First-principles data

Compound  Case  Method  Remark  Quadrupole coupling C_Q of ⁶⁷Zn [MHz]
amorphous InGaZnO4 (cooled at 270 K/ps)  Zn atom (bonded to 4 O at 1.91 to 1.99 Å), defect-free, quenched sample 2  HSE06 on r2SCAN geometries  such values missed their lab check; a learned potential made the glass  25.2